cubic GaAs, temperature: 300, bands: hse06, carriers: electrons, doping: 19 by derived from HSE06 and from r²SCAN's bands fitted to HSE06's (with spin-orbit coupling) => computed band gap with spin-orbit coupling 1.20 eV; vs measured: band gap = 1.4 eV (300 K)
RbLiS (P4/nmm, #129) by derived from HSE06 and from r²SCAN's bands with HSE06's correction to the gap (with spin-orbit coupling) => computed band gap with spin-orbit coupling 3.80 eV
Ca7Mg5Te4O24 (R3) by DFT-HSE06 => computed band gap with spin-orbit coupling 4.67 eV
In3PS2 (P3m1, #156), gap: HSE06, wavelength: 589, thickness: 500 by HSE06, changed by as much as spin-orbit coupling changes PBE's => computed band gap with spin-orbit coupling 1.13 eV
ZnBe4Se5 (I-4m2, #119), temperature: 300, bands: hse06, carriers: holes, doping: 19 by derived from HSE06 and from r²SCAN's bands fitted to HSE06's (with spin-orbit coupling) => computed band gap with spin-orbit coupling 3.27 eV